Calculated properties

ordered Hf0.5Ti0.5O2 [C2/m, no. 12]; B3LYP; computed bandgap 4.6 eV; vs experimental value: Hf0.5Ti0.5O2 (orthorhombic, Pbcn): optical gap = 3.42 eV (film, annealed, indirect allowed transition, XPS Hf:Ti 0.38:0.62, optical absorption)